Simulation summary

At the transition-state theory on optB88-vdW//r²SCAN+rVV10 level, the reaction O-[C3H9Si]* + Ru(acac)2(CO)2 → O-Ru(acac)(CO)2* + [C3H9Si]acac (Ru(acac)2(CO)2 = bis(acetylacetonato)dicarbonylruthenium) at a full inhibitor layer of (dimethylamino)trimethylsilane (bound by SiMe3(NMe2) + H* → SiC3H9* + C2H7N; 0.7 per nm²) on methylated amorphous SiO2 (a model of SiOCH), with 2.8 Si-CH3 and 1.4 OH per nm² (1.45 nm² cell, gas at 10 Pa) (remark: not checked against measurements; one patch of a glass that a learned potential made; the slab may have a lower form; with estimated vibrations) shows a log k (base 10, k in s⁻¹) for the surface reaction from the adsorbed state at 250 °C of -21.2. At the transition-state theory on rev-vdW-DF2//r²SCAN+rVV10 level, the reaction [C2H3O2]* + MoO2Br2 → Br* + [C2H3O2]MoO2Br at a full inhibitor layer of acetic acid (bound by AcOH + NH2* → C2H3O2* + NH3; 4.3 per nm²) on amorphous Si3N4 with 4.3 NH2 and 4.3 NH per 100 Å² of surface (1.16 nm² surface unit cell, gas-phase pressure of 10 Pa) (remark: not checked against measurements; from a constrained structure, not a true saddle; its edge-sharing tetrahedra may be unusually reactive; one patch of a glass that a learned potential made; the slab has a lower form; with estimated vibrations) shows a log k (base 10, k in s⁻¹) for the surface reaction from the adsorbed state at 400 °C of -4.3.